When HfO8Ti2Zr [Pmm2] (under +1.5% shear between [001] and [010]) is calculated with HSE06 hybrid DFT, the computed band-gap energy is 3.59 eV.
When K2LiVS4 [Fddd] is calculated with DFT (PBEsol), the lattice parameter a is 5.763 angstrom, the b-axis lattice constant is 12.59 angstrom, the unit-cell parameter c is 21.95 angstrom, the theoretical density is 2.204 g/cc, the mean nearest-neighbor separation is 2.452 angstrom and the shortest V–X distance (X in the first shell) is 2.148 angstrom.